First-principles data

Within BEEF-vdW on rev-vdW-DF2 geometries, an ordered monolayer of the phosphonic acid C10H6F17O3P (R-PO(OH)2 → RPO3H* + H*, R = 1H,1H,2H,2H-perfluorodecyl, H* on a surface anion) on pristine (0001) face of the α polymorph of Al2O3 (2.56 molecules/nm², 1 per cell) (remark: not checked against measurements; protons moved, so the layer isn't quite the equation's product; includes a rearrangement of the surface) is found to have a reaction energy per molecule (from the uncoated surface and the gas, negative if favourable) of -4.65 eV.
An ordered monolayer of the amine C4H11N (R-NH2 → RNH2*, R = butyl) on clean Ru(0001) (4.54 molecules/nm², 2 per cell) was studied in optB88-vdW on rev-vdW-DF2 geometries (remark: not checked against measurements), where its reaction energy per molecule (from the uncoated surface and the gas, negative if favourable) equals -1.39 eV.
An ordered monolayer of the phosphonic acid C11H25O4P (R-PO(OH)2 → RPO3H* + ½ H2, R = 11-hydroxyundecyl) on clean W(110) (3.54 molecules/nm², 1 per cell) was studied in optB88-vdW on rev-vdW-DF2 geometries (remark: not checked against measurements), where its reaction energy per molecule (from the uncoated surface and the gas, negative if favourable) equals -4.10 eV.
An ordered monolayer of the thiol C11H24OS (R-SH → RS* + ½ H2, R = 11-hydroxyundecyl) on bare Mo(110) (4.09 molecules per nm², 2 per cell) was studied in rev-vdW-DF2 (remark: not checked against measurements), where its reaction energy per molecule (from the uncoated surface and the gas, negative if favourable) equals -3.38 eV, its reaction energy per area (from the uncoated surface and the gas, negative if favourable) equals -13.8 eV/nm² and its work function of the uncoated surface equals 4.83 eV.